- gas-phase reaction Sc(Me-amd)3 → Sc(CH3NC(CH3)NCH2)(Me-amd) + HMe-amd, HMe-amd: N,N'-dimethylacetamidine, Me-amd: N,N'-dimethylacetamidinate: RPBE//PBE0-D3(BJ) (remark: not checked against measurements) reaction enthalpy at 298 K 223.8 kJ/mol
- gas-phase reaction Hf(NMe2)3(OEt) → Hf(NMe2)3(OH) + C2H4: PBE0-D3(BJ) (remark: not checked against measurements) reaction enthalpy at 298 K 76.4 kJ/mol, reaction entropy at 298 K and 1 bar 161 J/(mol K)